* bare (111) face of copper, acetylacetone (enol) adsorbed, 0.88 nm² surface unit cell: r2SCAN+rVV10 closest approach of the molecule's O to any surface Cu atom 2.33 Å, Q_Bader(adsorbate) -0.06 e